DFT results

Formula, Symmetry, System, Theory, Remark, m_e* [m0]
Ag3TlZrS4, P-43m, +1% biaxial strain in the (001) plane, HSE06 hybrid DFT, -, 0.65
InGa4AlP6, Pmm2, +2% uniaxial strain along [001], HSE06 hybrid DFT, -, 0.39
CaBeAsH, P3m1, on the lattice of CaBePH, TASK, -, 0.51
CsKNb2O6, Amm2, -, DFT-LDA, -, 0.81
C7Cl5N, Pc, -, HSE06+D3, doubtful, 3.20
C12H14Cl2P2O8, P-1, -, r²SCAN+D3(BJ), doubtful, 2.89
C7H7ClO4, P-1, -, rVV10, doubtful, 6.83
GeSc2Te4, I-4m2, -, GAM, -, 0.56
CdZn3S2Se2, Pmm2, -, DFT (PBEsol), -, 0.11
RbNaBa2P2, P-4m2, -, MS-B86bl, -, 0.30
BaSrZr2O6, Imm2, +1% uniaxial strain along [100], AM05, -, 0.66
Cs2AuH5, I4mm, "-3% biaxial strain in the (001) plane, other dimensions held", r2SCAN meta-GGA, -, 0.70
MgPbSe2, I-42d, -, DFT-LDA, -, 0.46
CAl4F6O, R3m, -, mBEEF, doubtful, 2.31
Li2CdSiS3Te, Cm, -, r2SCAN meta-GGA, -, 0.26
Sb2Te3, P21/m, -, r²SCAN+D4, -, 0.08